Simulation summary

compound  case  functional  remark  quadrupole coupling C_Q of ¹⁷O [MHz]
amorphous In-Ga-Zn oxide (In:Ga:Zn = 4:1:1)  O atom (bonded to 2 In, 1 Ga and 1 Zn at 2.00 to 2.24 Å), defect-free, quenched sample 2  HSE06 on r²SCAN geometries  such values missed their lab check; a learned potential made the glass  -2.01